Calculated properties

Calculations on a Ga atom (bonded to 4 O; 3.14 Å from the defect) at an O vacancy (charge +2; the missing O was bonded to 4 Ga; nearest metals Ga at 1.9 Å, Ga at 2.1 Å, Ga at 2.4 Å, Ga at 2.6 Å and Ga at 3.1 Å) in amorphous Ga2O3 with LAK on r²SCAN geometries (remark: such values missed their lab check; a learned potential made the glass) yield a ⁷¹Ga quadrupole coupling constant (C_Q) of 10.7 MHz. Calculations on an O atom (bonded to 1 In and 2 Zn at 1.92 to 2.04 Å) in amorphous InGaZnO4 of low density (4.75 g/cm³) (defect-free, quenched sample 1) with HSE06 on r²SCAN geometries (remark: such values missed their lab check; a learned potential made the glass) yield a nuclear quadrupole coupling constant C_Q of ¹⁷O of -4.00 MHz. Calculations on the oxygen–iodine neutral-atom pair in isolation (lowest electronic state found, relative to the separate atoms) with scalar-relativistic r²SCAN (remark: not checked against measurements) yield a V(r = 0.5 Å) of 854.8 eV, a V(r = 0.6 Å) of 483.8 eV, a V(r = 0.7 Å) of 291.3 eV, a V(r = 0.8 Å) of 183.3 eV, a V(r = 0.9 Å) of 116.3 eV and a V(r = 1 Å) of 70.55 eV. With DFT-PBEsol, we obtain for the bcc-Mo(110)/Ru2Al3(110) (Os2Al3 structure) heterointerface (listed from the bottom up, matched at 13:3 surface cells, strained by up to 2.3%, each crystal's close-packed rows turned from the last one's by 1°) (remark: the same calculation in r2SCAN missed its lab check; an idealized interface) a work of adhesion between lower molybdenum and upper Ru2Al3 of 4.35 J/m2. With PBE0-D3(BJ)/SMD//B3LYP-D4 with no outer waters, we obtain for the aqueous conversion of [MoF2(OH)3(H2O)]⁻ (distorted octahedral, triplet) to [MoOF2(OH)(H2O)]⁻ (trigonal bipyramidal, singlet) (balanced by liquid water) (remark: not checked against measurements) a standard-state Gibbs free energy change (25 °C) of 45.7 kJ mol⁻¹. Calculations on Ru on Ga's site in wurtzite GaN in P63mc (net spin 3 μB at charge 0 and 4 μB at charge -1, in a metastable form at charge 0) with DFT-r2SCAN (remark: a lower electronic state was found; the spin is unsure; the carrier changes its orbital on the way; from an extrapolated curve; such barriers missed their lab check, and real ones can be far lower) yield an electron capture barrier Eb (classical, CCD, initial charge state q = 0) of 0.12 eV and an Eb,p (classical, CC diagram, q = -1 before capture) of 1.73 eV. Calculations on an O atom (bonded to 4 Zn at 1.95 to 2.03 Å) in a-In–Ga–Zn–O with cation ratio In:Ga:Zn = 5:1:6 (defect-free, quenched sample 1) with r²SCAN with semicore states (remark: such values missed their lab check; a learned potential made the glass) yield a nuclear quadrupole coupling constant C_Q of ¹⁷O of -3.78 MHz. Calculations on one H2 molecule in amorphous SiO_x (x = 1.5) in a supercell of composition Si44O66 (at one cell's bottleneck, in a ring of 8 Si and 7 O atoms, centred 1.86 Å from the nearest atom of the undisturbed glass, closest contact H to O 2.23 Å) with rev-vdW-DF2 on r²SCAN+rVV10 geometries (remark: not checked against measurements; the glass is a bond-switching model) yield an ETS − E_gas for permeation (TS: highest point of the easiest path through the glass, gas: free-gas reference state) of 0.73 eV and an activation energy for diffusion, from the most stable site to the top of the easiest path through the glass of 0.87 eV.